Calculated properties

compound  symmetry  case  theory  remark  result
ruthenium aluminide  #221  vacancy-mediated migration of scandium, starting from Sc on Ru's site and a vacancy of Ru, whose lowest pair has Sc moved to Al's site, rich limits set by the pure elements or spontaneous vacancies, ignoring other compounds  r2SCAN meta-GGA  this method missed its lab check; an upper bound; diffusion in real samples may be far faster  activation energy of diffusion with equilibrium vacancies, Ru-rich 3.82 eV; activation energy of diffusion with equilibrium vacancies, Al-rich 2.39 eV
NbN  P-6m2  Mn migration by the vacancy mechanism, on N's site, paired with a vacancy of N, rich limits set by the pure elements or spontaneous vacancies, ignoring other compounds  optB86b-vdW on r²SCAN geometries  the same calculation in r2SCAN missed its lab check; an upper bound; a lower path may be missing; diffusion in real samples may be far faster  activation energy of diffusion with equilibrium vacancies, Nb-rich 4.52 eV; activation energy of diffusion with equilibrium vacancies, N-rich 7.19 eV
hafnium diboride  #191  vacancy-mediated migration of cobalt, on Hf's site, paired with a vacancy of Hf, rich limits set by the pure elements or spontaneous vacancies, ignoring other compounds  optB86b-vdW on r²SCAN geometries  the same calculation in r2SCAN missed its lab check; may not be converged with the cell's size; an upper bound; diffusion in real samples may be far faster  activation energy of diffusion with equilibrium vacancies, Hf-rich 9.33 eV; activation energy of diffusion with equilibrium vacancies, B-rich 6.21 eV
titanium diboride  #191  vacancy-mediated migration of cadmium, on Ti's site, paired with a vacancy of Ti, rich limits set by the pure elements or spontaneous vacancies, ignoring other compounds  optB86b-vdW on r²SCAN geometries  the same calculation in r2SCAN missed its lab check; may not be converged with the cell's size; diffusion in real samples may be far faster  activation energy of diffusion with equilibrium vacancies, Ti-rich 10.55 eV; activation energy of diffusion with equilibrium vacancies, B-rich 7.26 eV
hafnium nitride  #225  vacancy-mediated migration of calcium, on Hf's site, paired with a vacancy of Hf, rich limits set by the pure elements or spontaneous vacancies, ignoring other compounds  PBEsol on r²SCAN geometries  the same calculation in r2SCAN missed its lab check; diffusion in real samples may be far faster  activation energy of diffusion with equilibrium vacancies, Hf-rich 6.78 eV; activation energy of diffusion with equilibrium vacancies, N-rich 4.89 eV
molybdenum phosphide  #187  vacancy-mediated migration of vanadium, on Mo's site, paired with a vacancy of Mo, rich limits set by the pure elements or spontaneous vacancies, ignoring other compounds  optB86b-vdW on r²SCAN geometries  the same calculation in r2SCAN missed its lab check; diffusion in real samples may be far faster  activation energy of diffusion with equilibrium vacancies, Mo-rich 6.18 eV; activation energy of diffusion with equilibrium vacancies, P-rich 4.81 eV
osmium  #194  vacancy-mediated migration of cadmium, on Os's site, paired with a vacancy of Os  r2SCAN meta-GGA  this method missed its lab check on differences between solutes  E$_a$ for diffusion, equilibrium c$_v$ 5.82 eV; extrinsic diffusion activation energy (fixed vacancy concentration) 2.54 eV
zirconium disilicide  #63  vacancy-mediated migration of copper, on Zr's site, paired with a vacancy of Zr, axes c < a < b, rich limits set by the pure elements or spontaneous vacancies, ignoring other compounds  PBEsol on r²SCAN geometries  the same calculation in r2SCAN missed its lab check; diffusion in real samples may be far faster  activation energy of diffusion with equilibrium vacancies, Zr-rich 6.98 eV; activation energy of diffusion with equilibrium vacancies, Si-rich 4.70 eV